Calculated properties

| compound | space group | theory | remark | ΔHf [eV atom⁻¹] |
|---|---|---|---|---|
| ordered In2.5Al0.5N2Sb | Pmm2 | PBEsol | - | 0.05 |
| HfSnSi4CGe5 | R3 | r2SCAN | doubtful: it includes the strain energy of another functional's geometry | 0.37 |
| Sc4Ir3 | R-3m | AM05 | doubtful: it includes the strain energy of another functional's geometry | -0.83 |
| ordered Cd0.8Zn0.2S | I-4m2 | PBEsol | - | -0.65 |
| Bi2VAsO8 | I-4 | PBEsol | - | -1.72 |
| CaLi4P2 | Cmmm | MS-PBEl | doubtful: it includes the strain energy of another functional's geometry | -0.63 |
| Y2AuCu | Pmc21 | r²SCAN+D3(BJ) | - | -0.60 |
| CaNiSn | P4/nmm | PBEsol | - | -0.51 |
| Ti2MnIr2PdSn2 | P-4m2 | r2SCAN | - | -0.48 |
| WIr2Co | I4/mmm | PBEsol | - | -0.22 |
| HfMoPtS6 | Cm | r²SCAN+rVV10 | - | -0.96 |
| V2PdNi3 | P4/mmm | HSE06 | - | -0.04 |